Simulation summary

With DFT-PBEsol, we obtain for orthorhombic TaW (Cmmm) (remark: without LO-TO splitting) a highest optical phonon frequency at Γ of 200 cm⁻¹.
Calculations on SrPbTi2O6 (P4/mmm) with DFT-PBEsol yield an elastic tensor component C33 of 332.0 GPa, an elastic tensor component C44 of 107.0 GPa, a Poisson's ratio (Voigt–Reuss–Hill average) of 0.259, a polycrystalline longitudinal elastic wave velocity v_l of 6.997 km/s, a S-wave velocity of the polycrystalline material of 3.989 km/s and a θ_D from elastic constants of 578.0 K.